Compound	Method	Remark	Barrier height ΦBp [eV]
Sb3Cd electrode on amorphous ZrO2	r2SCAN with HSE06 band edges	a learned potential made the glass; doubtful	3.562